Simulation summary

EuIr3B2 (space group #191) by DFT-PBEsol → density 15.61 g/cm³, mean distance to the nearest neighbour 2.305 Å, lattice constant a 5.618 Å, lattice constant c 2.920 Å, mean distance from the Eu site to its 20 nearest neighbours 3.164 Å